Compound & Space group & Functional & Remark & Result \\
\hline
Na6ZnSn2 & No. 12 & r²SCAN & - & pressure derivative of the band gap -54.9 meV/GPa; computed bandgap volume deformation potential αV 0.96 eV; computed dE_g^dir/d ln V -2.86 eV; inverse volume compressibility 17.4 GPa \\
SrBi2Nb2O9 & No. 36 & r²SCAN & - & second-order elastic constant C44 41.6 GPa; second-order elastic constant C55 60.1 GPa; second-order elastic constant C66 57.8 GPa \\
Mn2Fe3Al3 & No. 71 & r²SCAN & metallic, and in good metals electrons carry most of the heat & bulk-to-shear modulus ratio 2.48; speed of longitudinal sound waves 5.66 km s⁻¹; transverse sound velocity 2.90 km s⁻¹; mean acoustic wave velocity 3.24 km s⁻¹; θD 409 K; glass limit of κ_lat 1.1 W m-1 K-1 \\
Ti3Mn2Ga & No. 123 & r²SCAN & - & avg. Im ε_inter for λ from 800 to 2500 nm 24 \\